Computed values

Zn2CdMg2S5 [R3m, rhombohedral], (11-20) surface, 3.9 Å film | PBEsol | CBM depth below vacuum 3.58 eV
AgGaTe2 [I-42d], (110) surface, 4.5 Å film | LDA | CBM depth below vacuum 4.02 eV
Ga2Cs2Br3Cl3 [Fmm2, orthorhombic], (110) surface, 15.0 Å film | r²SCAN | CBM depth below vacuum 4.47 eV
GeSiP2 [Cm, monoclinic], freestanding sheet, 1 layer | PBE+D3 (remark: doubtful) | CBM depth below vacuum 3.78 eV
KI, thin film exposing the (001) face, about 10 Å thick, with Rb for the outermost K | PBEsol | CBM depth below vacuum 1.48 eV
B2AlAsSb2 [P3m1], (11-20) surface, 7.6 Å film | HSE06+D3(BJ) | CBM depth below vacuum 4.24 eV
Ga3P2As [I-4m2, tetragonal], (100) surface, 3.9 Å film | SCAN | CBM depth below vacuum 3.55 eV
Sb4SSeTe4 [Cm], sheet, 1 layer | LDA (remark: doubtful) | CBM depth below vacuum 4.89 eV